Calculated properties

chromium antimonate in Cmmm by r²SCAN+U => magnitude of e²qQ/h at the Sb site 144 MHz, highest nuclear quadrupole resonance frequency of antimony 38.7 MHz
Ba3MnPu2O9 in P-3m1 by r²SCAN+U => net magnetic moment μ 0.00 μ_B/atom
Ni9S8 in C222 by r2SCAN meta-GGA => Ni 3d PDOS at EF (states/eV/Ni atom) 0.71, S 3p PDOS at EF (states/eV/S atom) 0.41
HfMo2Fe9 in R-3m by r2SCAN meta-GGA => site-projected magnetic moment of Hf -0.41 μB, site-projected magnetic moment of Mo -0.14 μB
Nb14WSb in Cmmm by r2SCAN meta-GGA => interband contribution to ε2 at 3 eV 19, interband contribution to ε2 at 5 eV 16
Ba3AgTa2O9 in C2/m by r2SCAN meta-GGA => formation energy -2.86 eV atom⁻¹
LaTiAs2 in R-3m by r2SCAN meta-GGA => average interband contribution to Im(ε) in the 800–2500 nm range 16
Ba2MgZrSe5 in Cmc21 by r²SCAN+rVV10 shifted to the HSE06 gap => refractive index n along [100] at λ = 589 nm 2.95, n (E ∥ b, λ = 589 nm) 2.94, index of refraction for c-polarized light (589 nm) 2.70